AgCuCl2 in R3m by r²SCAN+rVV10 → energy above competing phases 44 meV/atom
IrSeBr in P6₃mc, no. 186 by r²SCAN+rVV10 → calculated band gap 1.44 eV
Rb₂MgCrF₆ in P4/mmm, no. 123 by HSE06 → calculated least direct gap 3.49 eV, density 4.13 g/cm³
Na₂CoGeO₄ in P2/c, no. 13 by r²SCAN+U → calculated band gap 2.70 eV
Fe₂BeSi in Fm-3m, no. 225, no spin by r2SCAN → density 6.50 g/cm³, cohesive energy 4.58 eV/atom, states at Fermi level 1.062 per eV per atom
CaAu2ZnSi in P4/nmm by r2SCAN → shear modulus 23 GPa, Young's modulus 63 GPa
Na₂HgF₆ in P-1, no. 2 by r2SCAN → volume 14.5 Å³/atom
MnHfO3 in R-3c by r²SCAN+U → largest atomic moment 4.08 μB, magnetisation 0.00 T, lead of parallel spins over the best other order -7.8 meV per magnetic atom
CoMnF₄ in I4₁md, no. 109 by r²SCAN+U+rVV10 → volume 12.3 Å³/atom
Cs₂SbBr₆ in Fm-3m, no. 225 by r²SCAN+rVV10 → net moment 0.00 μB/atom
BaFe₂O₄ in P-31m, no. 162 by r²SCAN+U → calculated least direct gap 3.64 eV
YMn2O4 in P21/m by r2SCAN → net moment 0.00 μB/atom
Mg₃SiTe in P4/nmm, no. 129 by r2SCAN → energy of formation -0.49 eV/atom
FeRhPdSn in I-4m2 by r2SCAN → density 10.49 g/cm³, cohesive energy 4.66 eV/atom, states at Fermi level 0.405 per eV per atom
La₃Re₂N₇ in I4/mmm, no. 139 by r2SCAN → calculated band gap 0.00 eV
Na₁₃Ni₇O₂₀ in P2/m, no. 10 by r²SCAN+U (remark: the magnetic order is undecided) → net moment 0.03 μB/atom